DFT results

ordered Cd0.5Hg0.5Se0.25Te0.125S0.625 (space group Cm) by SevenNet-0+D3(BJ) (machine-learned potential) => formation enthalpy -0.39 eV atom⁻¹